First-principles data

Ti-Al compound TiAl (space group C2/m, monoclinic), (010) surface plane, 13.2 Å film by PBE → density of states within about 0.2 eV of the Fermi level 0.740 states/eV per atom
titanium tantalum silicide TiTaSi4 (space group Amm2, orthorhombic), (010) surface plane, 7.1 Å film by AM05 → density of states within about 0.2 eV of the Fermi level 0.454 states/eV per atom
Ge (space group Ia-3, cubic) by PBE → density of states within about 0.2 eV of the Fermi level 0.197 states/eV per atom
L12 Fe3Pt, (111) surface plane, 4.2 Å film by PBEsol → density of states within about 0.2 eV of the Fermi level 1.192 states/eV per atom, spin polarisation near the Fermi level -73.82 %, largest spin moment on one atom 2.796 μB